Task: estimate the r2SCAN+rVV10 result for Si0.5Ge0.5(100)-(2×1), with one H on each dimer atom, after replacing 0.8 H per nm² by Br (cell area 1.23 nm²) (remark: one random arrangement of the alloy).
Answer: mean Bader charge before modification of surface Si bonded to 1 Br of the added atoms 0.76 e, avg. Bader partial charge, surface Si carrying 1 added Br, after modification 0.60 e, mean bond distance ⟨r⟩ before surface treatment for the surviving backbonds to Ge and Si of a surface Si atom to which the treatment attaches 1 Br 2.389 Å and average bond length d_avg of unbroken back bonds to Ge and Si (modified surface, surface Si bonded to 1 added Br) 2.387 Å

Task: estimate the r2SCAN+rVV10 result for Si(110), with one H on each top Si atom, after replacing 4.8 H per nm² by F (1.25 nm² cell).
Answer: mean Bader charge before modification of surface Si bonded to 1 F of the added atoms 0.67 e, avg. Bader partial charge, surface Si carrying 1 added F, after modification 0.80 e, mean Si–Si back-bond length before modification, for back bonds that stay intact, surface Si bonded to 1 of the added F 2.346 Å and dbb(Si–Si), mean over intact back bonds, after modification, surface Si bonded to 1 added F 2.348 Å

Task: estimate the r2SCAN+rVV10 result for bare Al(111) following fluorine adsorption, 4.8 × 10¹⁴ cm⁻² F added (cell area 0.83 nm²) (remark: a rebuilt layer, which a real surface needn't reach).
Answer: mean Bader charge before modification of surface Al bonded to 1 F of the added atoms 0.01 e, avg. Bader partial charge, surface Al carrying 1 added F, after modification 0.44 e, mean Al–Al back-bond length before modification, for back bonds that stay intact, surface Al bonded to 1 of the added F 2.834 Å and dbb(Al–Al), mean over intact back bonds, after modification, surface Al bonded to 1 added F 2.883 Å

Task: estimate the r2SCAN+rVV10 result for S-substituted monoclinic HfO2(-111) (3.1 O/nm² replaced, initially bare surface) (cell area 1.31 nm²).
Answer: mean Bader charge before modification of surface Hf bonded to 1 S of the added atoms 2.69 e, avg. Bader partial charge, surface Hf carrying 1 added S, after modification 2.62 e, mean Hf–O back-bond length before modification, for back bonds that stay intact, surface Hf bonded to 1 of the added S 2.119 Å and mean Hf–O back-bond length after modification, intact back bonds of surface Hf bonded to 1 added S 2.102 Å

Q: What does r2SCAN+rVV10 give for bare Rh(100) following oxygen adsorption, 0.9 × 10¹⁴ cm⁻² O added (cell area 1.15 nm²) (remark: its electronic state is in doubt)?
A: The mean Bader charge before modification of surface Rh bonded to 1 O of the added atoms is -0.04 e, the avg. Bader partial charge, surface Rh carrying 1 added O, after modification is 0.16 e, the mean Rh–Rh back-bond length before modification, for back bonds that stay intact, surface Rh bonded to 1 of the added O is 2.650 Å and the dbb(Rh–Rh), mean over intact back bonds, after modification, surface Rh bonded to 1 added O is 2.668 Å.

Task: estimate the r2SCAN+rVV10 result for initially pristine α-MoO3(010) with HF adsorbed at 7.0 nm⁻² (cell area 1.29 nm²) (remark: a rebuilt layer, which a real surface needn't reach; the slab may be too thin).
Answer: mean Bader charge before modification of surface Mo bonded to 1 F of the added atoms 2.80 e, avg. Bader partial charge, surface Mo carrying 1 added F, after modification 2.89 e, mean Mo–O back-bond length before modification, for back bonds that stay intact, surface Mo bonded to 1 of the added F 1.952 Å and mean Mo–O back-bond length after modification, intact back bonds of surface Mo bonded to 1 added F 1.900 Å

Task: estimate the r2SCAN+rVV10 result for MgO(111) pre-hydroxylated to 13.1 bridging OH/nm², with 1.1 OH/nm² subsequently displaced by Cl (cell area 0.92 nm²).
Answer: mean Bader charge before modification of surface Mg bonded to 1 Cl of the added atoms 1.75 e, avg. Bader partial charge, surface Mg carrying 1 added Cl, after modification 1.74 e, mean Mg–O back-bond length before modification, for back bonds that stay intact, surface Mg bonded to 1 of the added Cl 2.067 Å and mean Mg–O back-bond length after modification, intact back bonds of surface Mg bonded to 1 added Cl 2.044 Å

Task: estimate the r2SCAN+rVV10 result for the clean (110) surface of InP following HBr adsorption to a coverage of 6.1 molecules/nm² (cell area 1.47 nm²) (remark: a rebuilt layer, which a real surface needn't reach).
Answer: average Bader atomic charge before the modification, for lifted surface In bonded to 3 of the added Br 0.87 e, mean Bader charge after the modification, lifted surface In bonded to 3 Br of the added atoms 1.36 e, average pre-modification In–P bond distance over the unbroken backbonds of lifted surface In coordinated to 3 added Br 2.509 Å and average length of the intact In–P back bonds after surface modification (lifted surface In bonded to 3 added Br) 2.586 Å

Q: What does r2SCAN+rVV10 give for an otherwise bare anatase TiO2(101) slab carrying 5.2 adsorbed HF per nm² (cell area 1.16 nm²)?
A: The mean Bader charge before modification of surface Ti bonded to 1 F of the added atoms is 2.30 e, the avg. Bader partial charge, surface Ti carrying 1 added F, after modification is 2.42 e, the mean Ti–O back-bond length before modification, for back bonds that stay intact, surface Ti bonded to 1 of the added F is 1.912 Å and the mean Ti–O back-bond length after modification, intact back bonds of surface Ti bonded to 1 added F is 1.968 Å.

Q: What does r2SCAN+rVV10 give for initially bare Ge(100), with buckled dimers (p(2×2)), after adsorbing 12.5 N per nm² (1.28 nm² cell) (remark: a rebuilt layer, which a real surface needn't reach)?
A: The average Bader atomic charge before the modification, for lifted surface Ge bonded to 2 of the added N is -0.06 e, the mean Bader charge after the modification, lifted surface Ge bonded to 2 N of the added atoms is 1.11 e, the mean interatomic distance r(Ge–Ge) in the intact back bonds before the surface is modified, for a lifted surface Ge that goes on to bind 2 added N is 2.528 Å and the avg. d(Ge–Ge) of intact backbonds after modification (lifted surface Ge bound to 2 added N) is 2.677 Å.

Q: What does r2SCAN+rVV10 give for fluorinated α-Al2O3(0001) (15.3 bridging F nm⁻²) after exchange of 2.9 O nm⁻² for 2 F apiece (cell area 1.37 nm²) (remark: a rebuilt layer, which a real surface needn't reach)?
A: The mean Bader charge before modification of surface Al bonded to 1 F of the added atoms is 2.60 e, the avg. Bader partial charge, surface Al carrying 1 added F, after modification is 2.61 e, the average length of intact back bonds to F and O before modification, for surface Al that bonds to 1 added F is 1.894 Å and the post-modification mean length of intact back-bonds to F and O at surface Al sites with 1 added F is 1.884 Å.

Task: estimate the r2SCAN+rVV10 result for HCl/hydroxylated β-Ga2O3(010) (HCl coverage 2.9 nm⁻², initial terminal OH 5.8 nm⁻², initial bridging OH 5.8 nm⁻²) (cell area 1.37 nm²).
Answer: mean Bader charge before modification of surface O bonded to 1 H of the added atoms -1.25 e and avg. Bader partial charge, surface O carrying 1 added H, after modification -1.25 e

Q: What does r2SCAN+rVV10 give for NiAl (110) surface, bare before adsorption, with 26.0 × 10¹⁴ O atoms/cm² adsorbed (cell area 0.92 nm²) (remark: a rebuilt layer, which a real surface needn't reach)?
A: The mean Bader charge before modification of surface Al bonded to 4 O of the added atoms is 1.51 e and the avg. Bader partial charge, surface Al carrying 4 added O, after modification is 2.57 e.

Task: estimate the r2SCAN+rVV10 result for β-Si3N4(0001) carrying OH at 6.0 per nm² and NH at 6.0 per nm², with 2.0 OH per nm² converted to F (cell area 1.50 nm²) (remark: the starting surface has a lower form).
Answer: mean Bader charge before modification of surface Si bonded to 1 F of the added atoms 3.25 e, avg. Bader partial charge, surface Si carrying 1 added F, after modification 3.26 e, mean Si–N back-bond length before modification, for back bonds that stay intact, surface Si bonded to 1 of the added F 1.724 Å and mean Si–N back-bond length after modification, intact back bonds of surface Si bonded to 1 added F 1.714 Å

Q: What does r2SCAN+rVV10 give for a hydroxylated bixbyite Y2O3(111) slab with 3.1 OH_br per nm² plus 1.0 adsorbed HF per nm² (cell area 1.94 nm²)?
A: The mean Bader charge before modification of surface Y bonded to 1 F of the added atoms is 2.21 e, the avg. Bader partial charge, surface Y carrying 1 added F, after modification is 2.25 e, the mean Y–O back-bond length before modification, for back bonds that stay intact, surface Y bonded to 1 of the added F is 2.315 Å and the mean Y–O back-bond length after modification, intact back bonds of surface Y bonded to 1 added F is 2.355 Å.

Task: estimate the r2SCAN+rVV10 result for initially clean, siloxane-terminated α-quartz SiO2(0001) with 1.4 O/nm² replaced by Cl (2 Cl per O) (cell area 1.44 nm²) (remark: a rebuilt layer, which a real surface needn't reach).
Answer: mean Bader charge before modification of surface Si bonded to 1 Cl of the added atoms 3.35 e, avg. Bader partial charge, surface Si carrying 1 added Cl, after modification 3.31 e, mean Si–O back-bond length before modification, for back bonds that stay intact, surface Si bonded to 1 of the added Cl 1.609 Å and mean Si–O back-bond length after modification, intact back bonds of surface Si bonded to 1 added Cl 1.603 Å

Q: What does r2SCAN+rVV10 give for a MoS2 monolayer with F on 11.5 S sites per nm² (cell area 1.40 nm²)?
A: The mean Bader charge before modification of surface Mo bonded to 3 F of the added atoms is 1.33 e, the avg. Bader partial charge, surface Mo carrying 3 added F, after modification is 1.38 e, the mean Mo–S back-bond length before modification, for back bonds that stay intact, surface Mo bonded to 3 of the added F is 2.403 Å and the mean Mo–S back-bond length after modification, intact back bonds of surface Mo bonded to 3 added F is 2.397 Å.

Q: What does r2SCAN+rVV10 give for initially bare amorphous InGaZnO4, after adsorbing 0.9 HBr per nm² (1.16 nm² cell) (remark: one patch of a glass that a learned potential made)?
A: The mean Bader charge before modification of surface Zn bonded to 1 Br of the added atoms is 1.28 e, the avg. Bader partial charge, surface Zn carrying 1 added Br, after modification is 1.26 e, the mean Zn–O back-bond length before modification, for back bonds that stay intact, surface Zn bonded to 1 of the added Br is 1.903 Å and the mean Zn–O back-bond length after modification, intact back bonds of surface Zn bonded to 1 added Br is 1.978 Å.

Q: What does r2SCAN+rVV10 give for bare Cu(111) following chlorine adsorption, 6.1 × 10¹⁴ cm⁻² Cl added (cell area 0.66 nm²)?
A: The mean Bader charge before modification of surface Cu bonded to 1 Cl of the added atoms is -0.03 e, the avg. Bader partial charge, surface Cu carrying 1 added Cl, after modification is 0.15 e, the mean Cu–Cu back-bond length before modification, for back bonds that stay intact, surface Cu bonded to 1 of the added Cl is 2.513 Å and the dbb(Cu–Cu), mean over intact back bonds, after modification, surface Cu bonded to 1 added Cl is 2.510 Å.

Q: What does r2SCAN+rVV10 give for bare Mo(110) following fluorine adsorption, 10.7 × 10¹⁴ cm⁻² F added (cell area 0.84 nm²)?
A: The mean Bader charge before modification of surface Mo bonded to 1 F of the added atoms is -0.07 e, the avg. Bader partial charge, surface Mo carrying 1 added F, after modification is 0.31 e, the mean Mo–Mo back-bond length before modification, for back bonds that stay intact, surface Mo bonded to 1 of the added F is 2.695 Å and the dbb(Mo–Mo), mean over intact back bonds, after modification, surface Mo bonded to 1 added F is 2.690 Å.

Task: estimate the r2SCAN+rVV10 result for the HCl/wz-ZnO(10-10) adsorption system (4.5 molecules nm⁻², initially bare surface) (cell area 1.34 nm²).
Answer: mean Bader charge before modification of surface O bonded to 1 H of the added atoms -1.24 e, avg. Bader partial charge, surface O carrying 1 added H, after modification -1.26 e, mean O–Zn back-bond length before modification, for back bonds that stay intact, surface O bonded to 1 of the added H 1.885 Å and mean O–Zn back-bond length after modification, intact back bonds of surface O bonded to 1 added H 2.031 Å

Task: estimate the r2SCAN+rVV10 result for fluorinated m-ZrO2(001), 7.5 bridging F nm⁻², after an uptake of 0.9 HF nm⁻² (cell area 1.07 nm²).
Answer: mean Bader charge before modification of surface O bonded to 1 H of the added atoms -1.19 e, avg. Bader partial charge, surface O carrying 1 added H, after modification -1.26 e, mean O–Zr back-bond length before modification, for back bonds that stay intact, surface O bonded to 1 of the added H 1.951 Å and mean O–Zr back-bond length after modification, intact back bonds of surface O bonded to 1 added H 2.120 Å

Q: What does r2SCAN+rVV10 give for bare Ru(0001) following chlorine adsorption, 7.9 × 10¹⁴ cm⁻² Cl added (cell area 0.76 nm²)?
A: The mean Bader charge before modification of surface Ru bonded to 1 Cl of the added atoms is -0.06 e, the avg. Bader partial charge, surface Ru carrying 1 added Cl, after modification is 0.17 e, the mean Ru–Ru back-bond length before modification, for back bonds that stay intact, surface Ru bonded to 1 of the added Cl is 2.656 Å and the dbb(Ru–Ru), mean over intact back bonds, after modification, surface Ru bonded to 1 added Cl is 2.649 Å.

Q: What does r2SCAN+rVV10 give for initially clean bixbyite In2O3(111) after adsorption of 5.1 HCl/nm² (cell area 1.78 nm²) (remark: a rebuilt layer, which a real surface needn't reach)?
A: The mean Bader charge before modification of surface O bonded to 1 H of the added atoms is -1.24 e, the avg. Bader partial charge, surface O carrying 1 added H, after modification is -1.27 e, the mean O–In back-bond length before modification, for back bonds that stay intact, surface O bonded to 1 of the added H is 2.127 Å and the mean O–In back-bond length after modification, intact back bonds of surface O bonded to 1 added H is 2.246 Å.